substitutional N at the O site in low-density amorphous InGaZnO4 (ρ = 5.53 g/cm³) (at an O site originally bonded to Ga at 1.88 Å, Zn at 1.99 Å, Ga at 2.02 Å, In at 2.31 Å) was studied in HISS (remark: a learned potential made the glass; not checked against measurements, and a related check on crystals missed; one site in one model), where its (-1/+1) charge transition level below the CBM equals 1.06 eV and its (-1/+1) charge transition level above the VBM equals 2.34 eV.
The etch step (*O)3Si(OH) + HF(g) → (*O)2SiF(OH) + *OH (HF breaking the Si-O back bond) on noncrystalline SiO2 with a mixed termination of Me3SiO (2.1 per nm²) and OH (2.1 per nm²) (Si center with Si-O distances of 1.60, 1.61, 1.62 and 1.65 Å before reaction, 1.60 Å bond cleaved, 1.45 nm² simulation cell) was studied in r2SCAN+rVV10 (remark: one patch of a glass that a learned potential made; one site of one small amorphous model), where its calculated gap between the highest occupied and lowest unoccupied levels of the thin slab with adsorbed products, including surface states equals 5.60 eV.